{"formula": "reaction Ru(cymene)(tmm)* → Ru(tmm)* + cymene* on Ru(0001) precovered with 1.9 tmm per nm²", "case": "1.59 nm² cell, cymene: p-cymene, tmm: trimethylenemethane", "xc": "RPBE//rev-vdW-DF2", "remark": "DFT didn't follow the whole path; the reactant is unbound in this method, so this means little", "activation barrier relative to the adsorbed reactant [eV]": 1.92}
{"formula": "substitutional nitrogen (N_O) near the interface in an amorphous HfO2-on-InGa3Zn2O8 stack, both layers amorphous", "case": "2.3 Å from interface 1 on the amorphous InGa3Zn2O8 side", "xc": "DFT (r2SCAN)", "remark": "one site in one model; the glass itself may hold the carrier; includes a wider rearrangement of the stack; its depth differs with its charge; the same calculation in HSE06 missed its lab check", "(+5/+4) charge transition level above the VBM of amorphous InGa3Zn2O8 [eV]": 0.19, "(+4/+1) charge transition level above the VBM of amorphous InGa3Zn2O8 [eV]": 1.35, "(+4/0) charge transition level above the VBM of amorphous InGa3Zn2O8 [eV]": 1.32}
{"formula": "amorphous ternary oxide containing indium and zinc in a mole ratio of 5 to 1", "case": "In atom (bonded to 5 O; 3.42 Å from the defect) at an O vacancy (charge +2; the missing O was bonded to 3 In and 1 Zn; nearest metals In at 2.2 Å, In at 2.3 Å, Zn at 2.7 Å, In at 2.7 Å and In at 3.4 Å)", "xc": "DFT (r2SCAN)", "remark": "not checked against measurements; a learned potential made the glass; without the cell's charged background, about 0.2 eV higher per unit of positive charge; with the core hole its sign may differ", "initial-state In 1s core-level binding energy shift relative to the In average in the defect-free film [eV]": 0.33, "initial-state In 1s core-level binding energy shift relative to the same atom in the defect-free structure [eV]": 0.21}
{"formula": "Nb(100) without adsorbates", "case": "recoil ejection of Nb from the surface, topmost Nb, 9-fold coordinated to Nb atoms of the surface, recoiling along the outward normal with an initial 7.7 eV, lateral cell area 0.87 nm², 0 K, single MD trajectory", "xc": "r2SCAN molecular dynamics", "spin moment inside the atomic spheres of the niobium at 14.4 fs [Bohr magnetons]": 1.61, "spin moment inside the atomic spheres of the niobium at 26.64 fs [Bohr magnetons]": 2.42, "spin moment inside the atomic spheres of the niobium at 43.04 fs [Bohr magnetons]": 2.86, "spin moment inside the atomic spheres of the niobium at 62.16 fs [Bohr magnetons]": 3.10, "spin moment inside the atomic spheres of the niobium at 80.99 fs [Bohr magnetons]": 3.24, "spin moment inside the atomic spheres of the niobium at 108.39 fs [Bohr magnetons]": 3.32}
{"formula": "IrAl3", "sg": "P63/mmc", "case": "Na3As-type structure, in shear on (01-10) along [2-1-10], other stresses relaxed", "xc": "RPBE", "remark": "not checked against measurements; the crystal gives way abruptly", "critical engineering shear strain at the stress peak [%]": 19.2}
{"formula": "cubic Al8SbAs7", "sg": "F-43m", "case": "H substitutional on Sb, alloy with ordered site occupancies", "xc": "hybrid DFT (HSE06)", "remark": "a further charge may be stable", "most positive thermodynamically stable charge state [e]": 2}
{"formula": "Ti5Si3", "sg": "P63/mcm", "case": "Mn5Si3-type structure, in tension along [0001], other stresses relaxed", "xc": "DFT (r2SCAN)", "remark": "run without spin, though a magnetic state lies lower at the highest stress; past the first instability in r2SCAN", "lateral strain in the [2-1-10] direction at 10% elongation [%]": -1.2, "lateral strain in the [2-1-10] direction at 12.5% elongation [%]": -1.4, "lateral strain in the [2-1-10] direction at 15% elongation [%]": -1.7, "lateral strain in the [2-1-10] direction at 17.5% elongation [%]": -2.1, "lateral strain in the [2-1-10] direction at 20% elongation [%]": -2.4, "lateral strain in the [2-1-10] direction at 22.5% elongation [%]": -2.9}
{"formula": "amorphous SiO2 with 4.1 OH per nm²", "case": "band of the rock of CH3 bonded to N (the lower in wavenumber of 2 such; one mode per cell) at the reacting site after the step (O)2Hf(NEtMe)2* + H2O → (O)2Hf(NEtMe)(OH)* + HNEtMe (earlier: Hf(NEtMe)4 binds at O-H and loses NEtMe as HNEtMe, then the grafted group loses NEtMe as HNEtMe to another O-H), 1.5 nm² cell", "xc": "r2SCAN+rVV10", "remark": "such values missed their lab check in r2SCAN+rVV10; one small patch, and a learned potential made the glass; the product may have lower forms", "band position (harmonic approximation) [1/cm]": 1131}
{"formula": "surface reaction SiI3N(CH3)2(a) → SiI2N(CH3)2(a) + I(a) on the Si termination of HfSi(210) (unit cell axes b < c < a)", "xc": "rev-vdW-DF2", "remark": "it probably has a faster way to split; further bonds break past the saddle", "d(Si–I) at the transition state for the bond being cleaved [Å]": 3.51, "magnitude of the TS imaginary frequency with the slab atoms held fixed [1/cm]": 16, "net Bader charge on the adsorbate in the activated complex [e]": -0.96, "zero-point vibrational energy correction to the forward reaction barrier [eV]": -0.01}
{"formula": "H2O2-mediated In-N cleavage of cluster InCl2(H2O)-NHIn(OH)2(H2O) (modelling InN) in aqueous solution, O-O bond kept", "case": "3 additional explicit water molecules, 1 M etchant, pathway in which the metal first binds the incoming group", "xc": "LC-ωPBE-D3(BJ)/SMD//B3LYP-D4", "remark": "this method missed its lab check; includes the metal's uptake of water; the metal may hold too few waters; forms with a further bridge, which can be much lower, were left out", "free energy of the pre-reaction complex with respect to the isolated reactants at 25 °C [kJ/mol]": -17.2, "first transition-state free energy with respect to infinitely separated reactants (indium–oxygen bond formation and hydrogen transfer, 25 °C) [kJ/mol]": 7.5, "Gibbs energy with respect to the infinitely separated reactants of the intermediate with the bond intact and a new group other than water coordinated to the metal at 25 °C [kJ/mol]": -12.4, "G_rel of the second TS (In–N bond rupture with 2 H transfers, 25 °C, isolated reactants = 0) [kJ/mol]": 48.8, "relative Gibbs energy of the post-reaction complex (25 °C, separated reactants as zero) [kJ/mol]": -37.0}
{"formula": "cubic Mo3Si", "sg": "Pm-3n", "case": "Al substitutional on Si", "xc": "PBEsol on r2SCAN geometries", "remark": "not checked against measurements", "Al impurity formation energy, referenced to bulk Al and bulk Si [eV]": 0.46}
{"formula": "interstitial H in amorphous In-W-O with an In/W atomic ratio of 14/1", "case": "independent structural model 4 with 156 atoms", "xc": "HSE06 (relaxed in HSE06)", "remark": "a learned potential made the glass; not checked against measurements; the RPA puts such levels lower in energy", "+1/-1 charge-state transition level measured downward from the CBM (each charge at its preferred site, non-hydride configurations excluded at -1) [eV]": -1.11, "depth of the thermodynamic transition level ε(+1/-1) below the CBM, using the most stable site for each charge [eV]": -0.64}
{"formula": "wurtzite AlN", "sg": "P63mc", "case": "defect pair of an O substitutional on N and a missing N atom, charge -1, Cs symmetry, atom: the defect's O, with 3 Al as neighbours", "xc": "RPBE at r2SCAN's lattice", "highest single-atom vibrational wavenumber with all other atoms frozen [1/cm]": 588}
{"formula": "monoclinic HfO2", "sg": "P21/c", "case": "interstitial B, with the pure elements as reservoirs", "xc": "hybrid DFT (HSE06)", "remark": "a lower state may be missing; not checked against measurements", "formation energy in the -3 charge state with the Fermi level at the valence band maximum [eV]": 19.21}
{"formula": "cubic Al4Sb3As", "sg": "P-43m", "case": "F at an interstitial site, alloy with ordered site occupancies", "xc": "hybrid DFT (HSE06)", "d_min(F–Al), q = +1 [Å]": 1.74, "d_min(F–Al), q = -1 [Å]": 1.94}
{"formula": "amorphous indium gallium zinc oxide with an atomic ratio of In:Ga:Zn = 3:1:2", "case": "O atom (of a hydroxyl; neighbours In at 2.14 Å (which has 6 O), In at 2.31 Å (6 O), In at 2.46 Å (6 O); H at 0.977 Å; 0.98 Å from the defect) at interstitial H (charge +1; as a hydroxyl; nearest metals In at 2.6 Å, In at 2.7 Å, In at 2.8 Å, Ga at 2.8 Å and In at 2.9 Å), broadening of 1 eV, energy axis shifted so the ZnO peak matches experiment", "xc": "r2SCAN with half a core hole", "remark": "such values missed their lab check; a learned potential made the glass", "O K-edge XANES onset energy at σ = 0.25 Mb [eV]": 533.30, "center of gravity of the O K-edge absorption from 528 to 548 eV [eV]": 539.62, "photon energy of the 1st of 3 absorption maxima at the oxygen K edge [eV]": 534.8, "hν at the 2nd of 3 O K-edge absorption maxima [eV]": 536.5, "oxygen K-edge NEXAFS peak position (3rd peak out of 3) [eV]": 539.5}